DFT results

InBSb2 (P3m1) by PBEsol -> formation energy 0.45 eV per atom
Lu2ScGa9 (No. 164) by PW91 (remark: doubtful: it includes the strain energy of another functional's geometry) -> formation energy -0.48 eV per atom
TiRuP (No. 189) by PBE (remark: doubtful: it includes the strain energy of another functional's geometry) -> formation energy -1.01 eV per atom
HfPtSi2 (No. 47) by PET-MAD-S 1.6 (machine-learned potential) (remark: doubtful) -> formation energy -0.60 eV per atom
Mg14AlBi (No. 187) by PBE -> formation energy -0.01 eV per atom
VMnB8 (No. 10) by PBE -> formation energy -0.32 eV per atom
ordered Ta0.75Nb0.25C (No. 65) by PBEsol (remark: doubtful: it includes the strain energy of another functional's geometry) -> formation energy -0.68 eV per atom
L10 NiFe (No. 123) by PBEsol -> formation energy -0.06 eV per atom
lutetium orthotantalate (No. 1) by PBE -> formation energy -3.14 eV per atom
ScGaAl2O6 (No. 164) by PBE -> formation energy -2.82 eV per atom
RuPt3GeSi3 (No. 6) by PBE -> formation energy -0.62 eV per atom
NbMnC (No. 30) by PBE (remark: doubtful: it includes the strain energy of another functional's geometry) -> formation energy -0.21 eV per atom
PbCaZr2O6 (No. 121) by r2SCAN -> formation energy -3.16 eV per atom
BiSb3Sn4O14 (No. 166) by PW91 (remark: doubtful: it includes the strain energy of another functional's geometry) -> formation energy -1.32 eV per atom
Cu3Co (No. 25) by rSCAN (remark: doubtful: it includes the strain energy of another functional's geometry) -> formation energy 0.13 eV per atom
Mg5ZnSe6 (Cmmm) by PBEsol+D3 -> formation energy -1.21 eV per atom
In2GaAl4P7 (No. 44) by LDA (remark: doubtful: it includes the strain energy of another functional's geometry) -> formation energy -0.46 eV per atom
In3As2Sb (Cm), Cm order with 44% unlike pairs by PBEsol -> formation energy -0.13 eV per atom
RuNiSi4 (No. 166) by PBE -> formation energy -0.28 eV per atom
KCu4S3 (No. 123) by PBE (remark: doubtful: it includes the strain energy of another functional's geometry) -> formation energy -0.40 eV per atom
KIn2CP (P4mm) by LDA (remark: doubtful: it relaxed to a cell whose proportions differ from the given one's by over 8%) -> formation energy 0.51 eV per atom
lanthanum orthoniobate (No. 115) by PBE -> formation energy -2.83 eV per atom
Ru2Pb3 (No. 116) by PET-MAD-S 1.6 (machine-learned potential) -> formation energy 0.27 eV per atom
CsNi2P6O18 (No. 12) by PBE+U -> formation energy -2.42 eV per atom